Computed values

We ran LDA on a two-dimensional crystal of HfSTe (bilayer, parallel stacking, Te over S) (remark: doubtful) and found that its work function φ is 5.19 eV. We ran rVV10 on a two-dimensional crystal of BiSnSbTe4 (bilayer, 180° twist, Te on top of Bi) and found that its a is 4.446 Å, its mean distance to the closest neighbouring atom is 3.135 Å, its thickness between the outermost atoms is 25.66 Å and its vertical separation of the two layer centers is 14.29 Å. We ran PBE on orthorhombic Nb2KRbO6 (Pma2) (superlattice period 2 + 2) (remark: doubtful) and found that its average electron effective mass is 0.50 mₑ. We ran PBE+D3(BJ) on a two-dimensional crystal of Al2ZnS4 (bilayer, 180° twist, S on top of Al) (remark: doubtful) and found that its work function φ is 3.16 eV. We ran LDA on monoclinic PbSnPd4Ge2 (Pm) (superlattice period 1 + 1) and found that its E_f is -0.46 eV per atom. When cubic InMgH3 (Pm-3m) is calculated with PBE, the E_f is 0.12 eV per atom. When monoclinic MoZr2HfC2N2 (Pm) (superlattice period 2 + 2) is calculated with optB88-vdW, the near-Fermi-level density of states (DOS, window half-width ≈ 0.4 eV) is 0.418 states/eV per atom. We ran PBE on tetragonal HfCeO4 (P4/mmm) (superlattice period 1 + 1) and found that its average electron effective mass is 3.50 mₑ. We ran r²SCAN+rVV10 on a two-dimensional crystal of PbBr2 (2L, θ = 0°, Br aligned over a deeper Br atom) and found that its valence band maximum below the vacuum level is 7.21 eV. We ran r²SCAN on orthorhombic WGeSi (Cmmm) and found that its V/N is 14.2 Å^3/atom. We ran PET-OMAD-S (machine-learned potential) on tetragonal BiLa2 (I4/mmm) and found that its V/N is 33.1 Å^3/atom. We ran r²SCAN on orthorhombic Ta2TiHfN4 (Pmm2) (superlattice period 1 + 1) and found that its near-Fermi-level density of states (DOS, window half-width ≈ 0.4 eV) is 0.402 states/eV per atom. When MnP-type PtGe (Pnma) is calculated with PBE, the theoretical band gap Eg is 0.00 eV. In the lab, PtGe (Pnma) shows a band gap of 0 eV (B31, a metal, no gap). We ran PBE+D3(BJ) on a two-dimensional crystal of PbI2 and found that its electron affinity is 3.75 eV. When tetragonal SnTaSr2O6 (P4/mmm) is calculated with SCAN (remark: doubtful: it includes the strain energy of another functional's geometry), the E_f is -2.81 eV per atom. When trigonal SnTa2SiC4 (P3m1) (superlattice period 1 + 1) is calculated with SCAN, the near-Fermi-level density of states (DOS, window half-width ≈ 0.4 eV) is 0.305 states/eV per atom. When Be4CuCd (F-43m) is calculated with PW91 (remark: doubtful), the near-Fermi-level density of states (DOS, window half-width ≈ 0.4 eV) is 0.157 states/eV per atom. When monoclinic TiHfPb2N4 (Cm) (superlattice period 1 + 1) is calculated with PET-OMat-S (machine-learned potential), the E_f is -0.70 eV per atom. When tetragonal Ru2LaKO6 (P4/mmm) is calculated with PBEsol, the near-Fermi-level density of states (DOS, window half-width ≈ 0.4 eV) is 0.639 states/eV per atom and the spin polarisation near the Fermi level is 2.95 %. We ran LDA on a two-dimensional crystal of PtSSe (bilayer, 180° twist, Se on top of S) (remark: doubtful) and found that its electron affinity is 5.62 eV. When a two-dimensional crystal of ordered In0.5Ga0.5S (2L, θ = 0°, S aligned over a deeper S atom) is calculated with PBE+D3(BJ), the interlayer binding energy of the bilayer is 0.283 J/m^2. When a two-dimensional crystal of Sb2SSeTe (bilayer, parallel stacking, Te over S) is calculated with r²SCAN+D3(BJ) (remark: doubtful), the electron affinity is 5.61 eV. We ran PBE on Co2Cu2AlIn (P3m1) (2 + 2 superlattice) and found that its E_f is 0.23 eV per atom. We ran PBE on tetragonal Mo4Nb2WNi (P4/mmm) (superlattice period 1 + 1) and found that its E_f is 0.07 eV per atom.